r2SCAN+U gives HgNiMn2O6 (space group #148) a formation energy per atom of -1.44 eV atom⁻¹.